First-principles data

SrTiO3 (R-3c) by HSEsol => calculated Eg 3.43 eV [observed: SrTiO3 (perovskite): band gap 3.2 eV (n-type anode, band-gap light photon energy)]
HfB2O5 (P4/nbm) by HSE06 hybrid DFT => calculated Eg 6.86 eV
NdLuF6 (P321) by HSE06 hybrid DFT (remark: 4f levels left out) => calculated Eg 9.98 eV
Ca9Sn3Si4O16I8 (P1) by HSE06 hybrid DFT => calculated Eg 4.13 eV
RbYF4 (Cmcm), spin polarization neglected by r2SCAN meta-GGA => calculated Eg 7.07 eV
Sn2Ge (P4_32_12) by HSE06 hybrid DFT => calculated Eg 0.53 eV
TiPdPb (Pnma) by DFT (PBEsol) => calculated Eg 0.00 eV
Na6ZnO4 (P63mc) by r2SCAN meta-GGA => calculated Eg 2.21 eV
Ba8CuZnGa2N8 (C2/m) by optB86b-vdW => calculated Eg 0.00 eV
ilmenite-type lithium niobate (R-3) by HSEsol => calculated Eg 5.60 eV [observed: LiNbO3 (R3c): optical gap 3.85 eV (single crystal, congruent composition, absorption edge at 322 nm)]
Pr2FeAlN4 (P2_1/m) by HSE06 hybrid DFT (remark: 4f levels left out) => calculated Eg 1.25 eV
Cu2HfTe3 (C2/m) by HSE06 hybrid DFT (remark: without spin-orbit coupling) => calculated Eg 0.29 eV
Be6SiO8 (I-42m) by HSE06 hybrid DFT => calculated Eg 8.51 eV
NaBr2Cl (Pnma) by HSE06 hybrid DFT => calculated Eg 2.50 eV
BaPb3Dy2Ta2O12 (R3) by r2SCAN meta-GGA (remark: 4f levels left out) => calculated Eg 3.60 eV
Li2HfV6N9 (P6_3/mcm) by r2SCAN meta-GGA => calculated Eg 0.00 eV
CuBSe2 (Pna2_1) by HSE06 hybrid DFT => calculated Eg 2.61 eV
copper aluminum ditelluride (CuAlTe2) (I-42d) by an optimally tuned hybrid with spin-orbit coupling => calculated Eg 2.23 eV [observed: band gap 2.06 eV (approximate)]
Be2B2O5 (Cmc2_1) by HSE06 hybrid DFT => calculated Eg 9.53 eV
ordered Hg0.125Cd0.875Te (F-43m) by HSE06 hybrid DFT => calculated Eg 1.28 eV
SrPb2SeS2 (Immm) by G0W0 with spin-orbit coupling => calculated Eg 1.74 eV
CsInTe2 (I-42d) by HSE06 hybrid DFT => calculated Eg 1.83 eV [observed: CsInTe2 (I4/mcm): band gap 2.16 eV]
NaScTi15O32 (Pmm2) by B3LYP => calculated Eg 4.88 eV
BePtS2 (P4_2/mmc) by G0W0 with spin-orbit coupling => calculated Eg 1.79 eV
K3Ta3O6(BO3)2 (P-62m) by DD-RSH-CAM with spin-orbit coupling => calculated Eg 5.73 eV [observed: band gap 4.0 eV (tungsten bronze)]
Cs2BaW2O8 (C2/c) by HSE06 hybrid DFT => calculated Eg 6.58 eV
Na2MgSc4Si8O24 (C2/m) by HSE06 hybrid DFT => calculated Eg 6.47 eV
Mg4W2O9 (C2/c) by r2SCAN+U => calculated Eg 1.56 eV
ZnWN2 (P6_3mc) by HSE06 hybrid DFT => calculated Eg 0.34 eV
ordered Hf0.875Zr0.125O2 (P1) by HSE06 hybrid DFT => calculated Eg 5.93 eV
Zn11SiSb9As (P1) by HSE06 hybrid DFT => calculated Eg 0.57 eV
KTaO2 (P6_3/mmc) by HSE06 hybrid DFT => calculated Eg 1.96 eV